Within r2SCAN+D3(BJ), Pb substituting for Sn in Hf3Sn2S2Se8 (space group P-3m1) (1 in 6) is found to have an energy of substitution of 1.16 eV.
Titanium on the molybdenum site in Mo<sub>2</sub>WTaN<sub>4</sub> (space group #164) (1 out of 8) was studied in SevenNet-0 (machine-learned potential), where its energy of substitution equals -2.21 eV.
N substituting for C (site 2 of 4) in NbTi5C6 (space group P2/m) (1 in 24) was studied in WC (remark: doubtful: it includes the strain energy of another functional's geometry), where its energy of substitution equals -2.53 eV.
Manganese on the silicon site in CdCu<sub>2</sub>SiS<sub>4</sub> (space group #31) (1 out of 4) was studied in HSE06, where its energy of substitution equals 1.60 eV.
Arsenic on the tellurium site (next to 4 Cd) in Cd<sub>3</sub>PbSe<sub>2</sub>Te<sub>2</sub> (space group #8) (1 out of 8) was studied in rev-vdW-DF2 (remark: doubtful: it includes the strain energy of another functional's geometry), where its energy of substitution equals 1.38 eV.
Cerium on the calcium site in perovskite TiCaO<sub>3</sub> (space group #62) (1 out of 8) was studied in HSE06 (remark: doubtful: it includes the strain energy of another functional's geometry), where its energy of substitution equals -1.34 eV.
Hafnium on the tungsten site in tetragonal WBaO<sub>4</sub> (1 out of 4) was studied in r2SCAN+rVV10, where its energy of substitution equals 2.84 eV.
Within HSE06, Hf substituting for Zr in Tl2PbZrSe4 (space group C2/c) (1 in 4) (remark: doubtful: it includes the strain energy of another functional's geometry) is found to have an energy of substitution of 0.11 eV.